TASK gives Ag₂BGaSe₄ (space group No. 82) a theoretical difference between the minimum direct gap and the fundamental gap with the TASK functional of 0.02 eV.